{"compound": "Cu₂O(100) with 5.6 bridging OH per 100 Å² (model for the native oxide on copper)", "system": "HfCl4 adsorbed on a full inhibitor layer of acetic acid (bound by AcOH + OH* → C2H3O2* + H2O; 5.6 per nm²), less one molecule per cell,, surface cell area 1.43 nm²", "method": "r²SCAN+rVV10", "nearest-neighbour distance from the molecule's Cl to surface Cu [angstrom]": 2.24, "minimum Hf(molecule)–O(inhibitor) distance [angstrom]": 2.17, "nearest-neighbour distance from the molecule's Hf to surface O [angstrom]": 2.08, "height of the precursor's Hf relative to the undisturbed layer's topmost non-H atom [angstrom]": -0.4, "Bader net charge of the adsorbate [e]": -0.05}
{"compound": "bare Cu(111)", "system": "dichlorobis(cyclopentadienyl)hafnium adsorbed, 0.88 nm² cell", "method": "r²SCAN+rVV10", "nearest-neighbour distance from the molecule's Cl to surface Cu [angstrom]": 2.51, "Bader net charge of the adsorbate [e]": -0.02}